Simulation summary

Calculations on the neutral S_Zr defect in NbZr₂Hf₂S₁₀ (P3̄m1, #164) (vs. pure elements, 45 atoms/cell) with rVV10 yield an E_form of 6.1 eV.